First-principles data

r2SCAN with independent particles and G0W0's gap, at long wavelengths predicts that 3R-CuAlO2 (structure relaxed at the r²SCAN level) has a refractive index of 2.15 and a birefringence of 0.285.